RuCuZn2 (Pm-3m) / DFT (r2SCAN) / volume 13.0 Å³/atom